Calculated properties

amorphous SiO2 surface with 4.1 OH groups per nm², band of the rock of CH3 bonded to Si (the highest in wavenumber of 3 such; 3 modes per cell) at the reacting site after the step O-H* + SiMe3Cl → O-SiMe3* + HCl, simulation cell of 1.5 nm² by r2SCAN+rVV10 (remark: such values missed their lab check in r2SCAN+rVV10; one small patch, and a learned potential made the glass; the product may have lower forms) → minimum harmonic wavenumber among the band's modes 838 cm^-1, maximum harmonic wavenumber among the band's modes 881 cm^-1
clean (0001) surface of ruthenium, C atom (bonded to 3 H and N; one of 6 alike) of intact adsorbed HfCp(NMe2)3, surface concentration Γ = 0.99 nm⁻² by PBEsol ΔSCF on r2SCAN+rVV10 geometries (remark: not checked against measurements) → ΔBE(C 1s) vs. C bonded to 3 H and N in HfCp(NMe2)3(g) (adsorbate-free surface work function added) 0.05 eV
amorphous ternary oxide containing indium and zinc in a mole ratio of 1 to 3, In atom (bonded to 6 O; 3.58 Å from the defect) at an O vacancy holding one H (charge +1; as H on metal; the missing O was bonded to 1 In and 3 Zn; nearest metals In at 1.9 Å, Zn at 2.0 Å, Zn at 2.0 Å, Zn at 2.3 Å and Zn at 3.4 Å) by r2SCAN meta-GGA (remark: such values missed their lab check, which had only other elements; a learned potential made the glass; includes a lasting rearrangement of the glass) → ¹¹⁵In NQCC (C_Q) 200 MHz, quadrupolar asymmetry 0.89
amorphous indium gallium zinc oxide with an atomic ratio of In:Ga:Zn = 4:2:3, Zn atom (bonded to 3 O and 1 H; to 4 O without the defect; 1.71 Å from the defect) at an O vacancy holding one H (charge +1; as H on metal; the missing O was bonded to 1 In, 1 Ga and 2 Zn; nearest metals Zn at 1.9 Å, Zn at 2.0 Å, Ga at 2.9 Å, Ga at 3.0 Å and In at 3.7 Å) by HSE06 on r2SCAN geometries (remark: such values missed their lab check; a learned potential made the glass; includes a lasting rearrangement of the glass) → ⁶⁷Zn quadrupolar coupling constant C_Q 23.7 MHz
gaseous Ni(CO)3(py)⁺, doublet, cation of: tricarbonyl(pyridine)nickel by ωB97X-D3(BJ) → zero-point energy EZP 3.115 eV
W (space group Im-3m), Cl trapped at a vacancy, vacancies in equilibrium, under 1 bar of Cl2, if no compound forms by PBEsol on rescaled r2SCAN geometries (remark: not checked against measurements) → base-10 logarithm of the solid solubility of chlorine at 100 °C in atoms per matrix atom -55.6, base-10 logarithm of the solid solubility of chlorine at 400 °C in atoms per matrix atom -32.4, base-10 logarithm of the solid solubility of chlorine at 800 °C in atoms per matrix atom -21.5
single Na atom on free-standing graphene with a V_C monovacancy, 6% biaxial tensile strain, transition state for permeation through the layer by r2SCAN+rVV10 (remark: the saddle is unconfirmed) → absolute out-of-plane displacement from the sheet mid-plane 0.02 Å, Bader effective charge of Na, positive for electron loss 0.81 e, Hirshfeld spin moment of Na 0.09 μ_B, spin moment of the whole cell (N↑ − N↓) 1 μ_B, closest Na–C distance 2.01 Å, sheet distortion energy (E_dist) 1.13 eV
amorphous LaAlO3, reaction La-O + NH3 → La-NH2 + H-O of one molecule with one La-O bond, at one 2.33 Å bond picked as typical, with the attacked La bonded to 7 O, and the leaving O to 1 Al and 2 La at angles of 98° and 131° to the bond by transition-state theory on r2SCAN+rVV10 (remark: not checked against measurements; a learned potential made the glass; other bonds change too; may be several orders of magnitude too high; the search is unsure in glasses with a metal; no tunnelling or back reaction) → log10 of the reaction rate constant k in s⁻¹ at 25 °C, starting from the molecular precursor state beside the bond 10.5, reaction rate per bond at 25 °C in equilibrium with a gas reservoir at 1 bar (log10 of the value in s⁻¹) -23.8
aqueous cleavage of the Si-Cl bond of Si(OSiH3)3-Cl (a cluster model of SiO2 with leftover Cl) by F⁻, associative attack at 1 molar etchant, with 3 more water molecules included explicitly by r2SCAN-D4/SMD//B3LYP-D4 (remark: this method missed its lab check; the change with temperature is unreliable; rough, as its top isn't a saddle) → log10 of the Eyring rate constant per bond (s⁻¹) at 80 °C and 1 M etchant 5.2
reaction Pt(MeCp)(CH3)3(g) + SiH3CH3(g) → PtSi(s) + cyclo[C(CH2)CHCHCHCH](g) + 2 C2H4(g) + 4 H2(g) by optB88-vdW//rev-vdW-DF2 (remark: this method missed its lab check, putting depositions too far uphill) → reaction energy from total electronic energies 1.06 eV, ΔrG at 200 °C, pi = 1 bar for every gas -2.48 eV, ΔrG at 300 °C, pi = 1 bar for every gas -3.08 eV, ΔrG at 400 °C, pi = 1 bar for every gas -3.68 eV
amorphous indium gallium zinc oxide with an atomic ratio of In:Ga:Zn = 1:3:2, O atom (neighbours Ga at 1.93 Å (which has 4 O), Ga at 1.96 Å (4 O), Ga at 1.99 Å (4 O), In at 2.44 Å (4 O); 2.37 Å from the defect) at an O vacancy holding two H (charge 0; as two H on metals; the missing O was bonded to 2 In and 1 Ga; nearest metals In at 1.8 Å, Ga at 1.8 Å, In at 2.3 Å, Ga at 3.1 Å and Ga at 3.2 Å) by LAK on r2SCAN geometries (remark: such values missed their lab check; a learned potential made the glass) → oxygen-17 quadrupolar coupling C_Q 3.60 MHz, quadrupolar asymmetry 0.41
hexagonal ScOsGe (space group P-62m, No. 189), DFT-r2SCAN optimised crystal structure by LAK + Boltzmann transport with a constant mean free path (remark: the same calculation in r2SCAN missed its lab check; may not be converged; so anisotropic that a polycrystal's value can lie far from the mean; numerically unsure, as it hardly conducts in one direction) → 1/(e·abs(mean RH)) at 295 K 0.551 ×10²² cm⁻³
amorphous indium gallium zinc oxide with an atomic ratio of In:Ga:Zn = 1:1:2, Ga atom (bonded to 5 O at 1.84 to 2.29 Å), quenched sample no. 1, free of defects by r2SCAN meta-GGA (remark: such values missed their lab check; a learned potential made the glass) → ⁷¹Ga quadrupole coupling C_Q (eQV_zz/h) 23.0 MHz, quadrupolar asymmetry 0.50
an isolated pair of neutral Ar and Ni atoms, lowest electronic state found, relative to the separate atoms by scalar-relativistic Hartree-Fock (remark: not checked against measurements) → V(r = 0.2 Å) 9523.6 eV, V(r = 0.25 Å) 5934.9 eV, V(r = 0.3 Å) 3836.6 eV, V(r = 0.35 Å) 2568.3 eV, V(r = 0.4 Å) 1791.2 eV, V(r = 0.45 Å) 1299.6 eV
Sb on W's site in free-standing monolayer 2H-WSe2 by rev-vdW-DF2 (remark: such values missed their lab check) → (+/0) donor level above the valence band -0.08 eV, (+/0) donor level below the conduction band 1.68 eV, defect level ε(+1/0) with respect to the vacuum level -5.40 eV, (0/-) acceptor level above the valence band 0.79 eV, (0/-) acceptor level below the conduction band 0.81 eV, defect level ε(0/-1) with respect to the vacuum level -4.53 eV
SiO adsorbed on θ-CuAl2(001) with Al termination by RPBE//rev-vdW-DF2 (remark: the same calculation in rev-vdW-DF2 missed its lab check on binding energies) → harmonic ΔG_ads at 200 °C, 10 Pa -0.93 eV, harmonic ΔG_ads at 300 °C, 10 Pa -0.68 eV, harmonic ΔG_ads at 400 °C, 10 Pa -0.43 eV
Cu(111) (bare) versus SiOCH, represented by methylated amorphous SiO2 with 2.8 Si–CH3 and 1.4 OH per nm², initial uptake of (2,4-dimethylpentadienyl)(ethylcyclopentadienyl)ruthenium with no inhibitor, precursor gas at 10 Pa by transition-state theory on optB88-vdW//r2SCAN+rVV10 (no better than guessing on published processes) (remark: r2SCAN+rVV10 missed its lab check on sticking probabilities; first steps on ideal surfaces, not a film's selectivity; one patch of a glass that a learned potential made; the slab may have a lower form; this approach missed its lab check on selectivity; uptake on Cu(111) may be too high; uptake on SiOCH may be too low) → log10 of the Cu(111)/SiOCH uptake rate ratio at 250 °C 2.1, log10 of the Cu(111)/SiOCH uptake rate ratio at 350 °C 1.4
polar orthorhombic (Pca21) ZrO2 with Lu on 12.5% of the cation sites and Nb on 12.5% of the cation sites, stress-free, one quasi-random Zr24Lu4Nb4O64 cell, uniform polarization reversal with the polar and spacer layers swapping roles by r2SCAN+rVV10 (remark: not checked against measurements; another path to the same state is lower) → polarization switching barrier 84.9 meV per formula unit
asymmetric 52.2° grain boundary (5 -11 3)/(-5 -9 7) (Σ31) in fcc Cu by LAK + Landauer transport (remark: the same calculation in r2SCAN missed its lab check) → specific resistance 0.197 fΩ m², mean electron reflectivity seen from the (5 -11 3) grain 18.9 %, mean electron reflectivity seen from the (-5 -9 7) grain 17.6 %, ballistic Landauer conductance per unit area 0.9260 ×10¹⁵ S/m²
cubic Y2O3 (space group Ia-3, No. 206), substitutional Zn on the Y site, 24d Wyckoff site, 6-fold oxygen coordination, average distance 2.28 Å, chemical potentials equal to those of the pure elements by rev-vdW-DF2 with HSE06 band edges (remark: not checked against measurements) → midgap formation energy 6.62 eV, ground-state defect charge for EF − EV = Eg/2 -1 e
bare molybdenum(110), reaction [CH3O3S]* + MoO2Cl2 → Cl* + [CH3O3S]MoO2Cl* at a full inhibitor layer of methanesulfonic acid (bound by MeSO3H → CH3SO3* + ½ H2; 5.9 per nm²), 1.54 nm² slab cell, gas phase at 10 Pa by transition-state theory on optB88-vdW//r2SCAN+rVV10 (remark: not checked against measurements; the top may be a constrained point on the way into the layer; with estimated vibrations) → log k (base 10, k in s⁻¹) for the surface reaction from the adsorbed state at 400 °C -1.8
gaseous RuF4, 10 Pa in 100 Pa of N2 by unimolecular rate theory on ωB97M(2)//PBE0-D3(BJ) (remark: the same calculation in ωB97M-V missed its lab check on main-group rates) → log k upper limit (base 10, k in s⁻¹) for total one-step unimolecular decomposition at 100 °C -30.4, log k upper limit (base 10, k in s⁻¹) for total one-step unimolecular decomposition at 200 °C -20.9, log k upper limit (base 10, k in s⁻¹) for total one-step unimolecular decomposition at 300 °C -14.9, log k upper limit (base 10, k in s⁻¹) for total one-step unimolecular decomposition at 400 °C -10.7
monoclinic InGaZnO4 (space group P2/m, No. 10), Al–H complex (Al_Ga–H_i), Ga and Zn ordered in rows, charge +1, C1 but nearly Cs symmetry, local vibrational mode: the highest of 4, mainly a stretch of O-H by r2SCAN meta-GGA → harmonic vibrational frequency 3664 cm^-1, harmonic LVM frequency ω after D-for-H substitution at the defect 2660 cm^-1, harmonic vibrational frequency with ¹⁸O substituted for ¹⁶O at an O site 0.97 Å from the defect H atom 3654 cm^-1
single gas-phase pair of neutral V and Tc atoms, ΔE = E_pair − ΣE_atom, lowest electronic state identified by scalar-relativistic r2SCAN (remark: not checked against measurements) → V(r = 0.6 Å) 934.5 eV, V(r = 0.7 Å) 523.7 eV, V(r = 0.8 Å) 290.0 eV